Calculated properties

revPBE run on Au1 Pd1 (100) (space group P4/nmm, no. 129), 4.3 Å thick film (remark: doubtful: it includes the strain energy of another functional's geometry) finished: surface energy = 1.09 J/m²
rev-vdW-DF2 run on Au1 S1 Ta5 (space group F-43m, no. 216), substitutional tellurium impurity at the sulfur site, 1-in-4 replacement (remark: doubtful: it includes the strain energy of another functional's geometry) finished: substitution energy = 3.86 eV
r2SCAN meta-GGA run on Al4 Hf1 O10 Ti1 (space group Amm2, no. 38), substitutional nitrogen impurity at the oxygen site (next to 2 Al and 2 Hf), 10% N-doped (remark: doubtful: two programs disagree under PBEsol) finished: largest spin moment on one atom = 0.527 μB
rev-vdW-DF2 run on Mo3 Nb2 (110) (space group I4/mmm, no. 139), 9.0 Å thick film (remark: doubtful: it includes the strain energy of another functional's geometry) finished: surface energy = 2.87 J/m²
PET-MAD-S 1.6 (machine-learned potential) run on Mo1 N1 Ta1 (100) (space group P4/nmm, no. 129), 4.6 Å thick film finished: surface energy = 3.42 J/m²
optB88-vdW run on Pt1 Se4 Sn1 (space group P-3m1, no. 164) finished: density of states within about 0.4 eV of the Fermi level = 0.222 states/eV per atom
r2SCAN meta-GGA run on Ba3 O9 Ta1 Ti2 (space group P4/mmm, no. 123) finished: density of states within about 0.4 eV of the Fermi level = 0.196 states/eV per atom
GGA-PBEsol run on As1 Br3 Mg6 P2 (space group R32, no. 155) finished: formation energy = -0.77 eV per atom